First-principles data

r2SCAN+rVV10 predicts that In4Se3(010) (Pnnm)/PbZrO3(100) (Pbam) has a work of separation of 0.652 J/m², a shortest distance across of 2.20 Å and an interface dipole of 1.92 eV. DFT-r2SCAN gives the Eu/InAlAs2(110) interface an interface energy of -3.15 J/m². r2SCAN+rVV10 with HSE06 band edges gives ZrO2(111) (Fm-3m) on Ba4Ta2O9(0001) (P63/m) a valence offset (film less substrate) of -3.74 eV and a conduction offset (film less substrate) of -4.34 eV. r2SCAN+rVV10 with HSE06 band edges gives the Ag(111) (Fm-3m)/Cu2CdSnTe4(101) (I-42m) contact, coincidence cell 3 (remark: this method failed a lab check: a barrier's change between two metals on one substrate) an electron barrier of 0.268 eV and a hole barrier of 0.244 eV. r2SCAN+rVV10 gives W(100) (Pm-3n)/AlN(10-10) (P63mc) (remark: this method failed a lab check: work of separation) a work of separation of 3.14 J/m². r2SCAN+rVV10 predicts that R-3m MgAl2Se4(0001) on R-3m NaErS2(10-11), fit 2 has a work of separation of 0.219 J/m², a shortest distance across of 2.95 Å and an interface dipole of 0.0580 eV. r2SCAN+rVV10 with HSE06 band edges gives Ar(110) (Fm-3m) on Al2O3(01-12) (R-3c), coincidence cell 3 a valence offset (film less substrate) of -3.20 eV and a conduction offset (film less substrate) of -0.986 eV. a dielectric-dependent hybrid + spin-orbit coupling predicts that the BaHf0.25Ti0.75O3/Sr0.5Pb0.5HfO3 heterojunction, strained to KTa0.75Nb0.25O3 (001) has a hole barrier from the first layer into the second of -0.648 eV, a calculated first layer's gap of 3.46 eV and a calculated second layer's gap of 3.88 eV. r2SCAN+rVV10 with HSE06 band edges predicts that a vertical MoTe2/MoSeS heterostructure of monolayers has an electron barrier from the lower sheet into the upper of 0.573 eV. r2SCAN+rVV10 gives Sc3InN(111) (Pm-3m)/Ti2N(210) (P42/mnm) a work of separation of 3.49 J/m², a shortest distance across of 1.99 Å and a contact potential of 0.563 eV. r2SCAN+rVV10 predicts that Zr(0001) (P63/mmc)/AgCoO2(0001) (P63/mmc) (remark: this method failed a lab check: work of separation) has a work of separation of 2.85 J/m². r2SCAN+rVV10 gives GeS(001) (Pnma)/SrIn2P2(0001) (P63/mmc) a work of separation of 0.928 J/m², a shortest distance across of 2.53 Å and an interface dipole of -0.0752 eV. r2SCAN+rVV10 gives Ru(0001) (P63/mmc)/La(0001) (P63/mmc) a work of separation of 3.70 J/m², a shortest distance across of 2.51 Å and a contact potential of 1.66 eV. HSE06 + spin-orbit coupling predicts that In0.25Ga0.75As0.25Sb0.75/Al0.0625Ga0.9375As0.0625Sb0.9375 on GaSb(001) has an electron barrier from the first layer into the second of 0.259 eV, a hole barrier from the first layer into the second of -0.0187 eV, a calculated first layer's gap of 0.323 eV and a calculated second layer's gap of 0.563 eV. r2SCAN+rVV10 predicts that In(101) (I4/mmm)/Nb3B2(110) (P4/mbm) has a work of separation of 2.94 J/m², a shortest distance across of 2.91 Å and a contact potential of -0.773 eV. r2SCAN+rVV10 gives Zr(10-11) (P63/mmc)/SrS2(001) (I4/mcm), coincidence cell 3 a shortest distance across of 2.57 Å and an interface dipole of -1.11 eV. r2SCAN+rVV10 with HSE06 band edges predicts that R-3m RbSmO2(0001) on P63mc ZnO(0001)A, fit 2 (remark: 4f levels left out) has a valence offset (film less substrate) of 1.66 eV and a conduction offset (film less substrate) of 4.02 eV. r2SCAN+rVV10 with HSE06 band edges predicts that the Mo3Ge(110) (Pm-3n)/ZrS3(001) (P21/m) contact (remark: this method failed a lab check: a barrier's change between two metals on one substrate) has an electron barrier of 0.169 eV and a hole barrier of 1.80 eV. r2SCAN+rVV10 with HSE06 band edges gives the CoSi(100) (P213)/Ge(100) (Fd-3m) contact (remark: this method failed a lab check: a barrier's change between two metals on one substrate) an electron barrier of 0.709 eV and a hole barrier of -0.0385 eV. r2SCAN+rVV10 predicts that Ba2PCl(01-12) (R-3m)/BiF3(101) (Pnma), coincidence cell 2 has a work of separation of 0.407 J/m², a shortest distance across of 2.69 Å and an interface dipole of -1.44 eV. r2SCAN+rVV10 with HSE06 band edges gives TlI(001) (Cmcm) on SnO2(100) (P42/mnm) a valence offset (film less substrate) of 2.28 eV and a conduction offset (film less substrate) of 1.68 eV. HSE06 with spin-orbit coupling where it matters, over all directions predicts that Sr3Ga2O6 in I4/mmm has a mean electron effective mass of 0.41 electron masses. DFT-r2SCAN predicts that NiTc on amorphous Al2O3 (remark: a learned potential made the glass) has a work function of the parted electrode of 4.47 eV and a unrelaxed work of separation of 1.73 J/m². DFT-r2SCAN gives Li2 Tl1 in Cmcm a net magnetic moment of 0.00 μB per atom. r2SCAN+rVV10 gives monolayer BiOCl on W(111) a unrelaxed work of separation of 0.865 J/m², a spacing of 2.34 Å, a work function of the contact of 4.26 eV and a change of vacuum level on adding the sheet of -0.0950 eV. r2SCAN+rVV10 with HSE06 band edges gives the NbGa3(112) (I4/mmm)/ZrO2(001) (P42/nmc) contact (remark: this method failed a lab check: a barrier's change between two metals on one substrate) an electron barrier of 1.31 eV and a hole barrier of 4.38 eV. r2SCAN+rVV10 gives V2MoO8(010) (Cmm2)/MoTe2(0001) (P63/mmc) a work of separation of 0.351 J/m², a shortest distance across of 3.20 Å and an interface dipole of 1.38 eV. r2SCAN+rVV10 with HSE06 band edges predicts that Ta2O5(111) (C2/c) on SiO2(110) (I-42d) has a valence offset (film less substrate) of 0.518 eV and a conduction offset (film less substrate) of -2.62 eV. As measured, the interface of SiO2 with Ta2O5 has a conduction band offset of 3.1 eV (in size, film). r2SCAN with HSE06 band edges predicts that the YSb/AlSb(001) interface (remark: this method failed a lab check: a barrier's change between two contacts on one III–V crystal; this method failed a lab check: a barrier's change between two nitrides or other such compounds on Si or Ge) has an electron barrier of 1.46 eV and a hole barrier of 0.115 eV. r2SCAN+rVV10 gives InSe(0001) (R3m)/Si(111) (Fd-3m) a shortest distance across of 2.31 Å. r2SCAN+rVV10 with HSE06 band edges predicts that the Au(111) (Fm-3m)/ThS2(001) (Pnma) contact (remark: this method failed a lab check: a barrier's change between two metals on one substrate) has an electron barrier of 0.651 eV and a hole barrier of 0.996 eV. DFT-r2SCAN gives B0.9Ti0.1O1.55 on a GaN substrate (remark: a learned potential made the glass) an insulator density of 1.67 g/cm³ and an insulator's optical permittivity of 2.12.